Computed values

crystal & case & method & height of the H atom above its initial position at 1.77 fs [angstrom] & height of the H atom above its initial position at 4.25 fs [angstrom] & height of the H atom above its initial position at 9.01 fs [angstrom] & height of the H atom above its initial position at 15.47 fs [angstrom] & height of the H atom above its initial position at 22.55 fs [angstrom] \\
\hline
AlN(10-10) slab whose top Al atoms each carry one NH$_2$ and whose top N atoms each carry one H & recoil ejection of H from the surface, one trajectory with 5.518 eV imparted along the outward normal to the topmost atom, H, held to the surface by 1 H-N bond, 0.93 nm² surface cell at 0 K & r²SCAN molecular dynamics & 0.53 & 1.03 & 1.56 & 2.05 & 2.52 \\